First-principles data

- epsilon-FeSi (P213), neutral Si vacancy, 32-atom cell, Si-rich: PET-OMat-S (machine-learned potential) defect formation energy 2.99 eV
- (010)-oriented MnP-type CoAs surface, 3.5 Å thick: GGA-PBE average DOS within approximately ±0.4 eV of the Fermi level 0.766 states/eV per atom, largest on-site spin moment 0.011 μB, spin polarization near the Fermi level -3.63 %
- orthorhombic ordered W₀.₅Mo₀.₅O₃ (#31), isolated sheet, number of layers: 1: r2SCAN+rVV10 calculated bandgap 1.54 eV
- (100)-oriented monoclinic AlScYN₃ surface (#12), 4.8 Å thick: GGA-PBE γ_surf 2.27 J/m2